Computed values

Compound  Symmetry  Theory  Remark  Hole mass (harmonic mean over directions) [m_e]
triclinic HgGa2S2Se2  P1  MVS  doubtful  0.508